Crystal, System, Functional, Remark, Core-level Ni 2p3/2 binding-energy shift (relative to the substrate's own line) [eV]
"bare NiSi (010) substrate (Pnma axes, b < a, c)", "surface Ni atom (bonded to 4 Si, and to Cl and Mo of the adsorbate; 0.3 Å above the adsorbate-free surface's top heavy atom) beside intact adsorbed MoOCl4, coverage 0.89 per nm²", RPBE ΔSCF on r²SCAN+rVV10 geometries, "its lab check passed, but had no case like this; the thin slab distorts; the surface is metastable, as it has a lower form; at best metastable, as a reacted form is lower", -0.74